r2SCAN gives SrRu2Al10 in Cmcm a shortest Ru–Al bond length of 2.58 Å, a minimum Al–Al interatomic distance of 2.60 Å and a shortest Sr–Al bond length of 3.20 Å.